Calculated properties

1. gaseous Co(CO)(NO)(py)⁺, doublet, cation of: carbonyl(nitrosyl)(pyridine)cobalt: ωB97X-D3(BJ) Hirshfeld spin population on the nitrosyl ligand -0.91, Hirshfeld spin population on the C5H5N ligand 0.04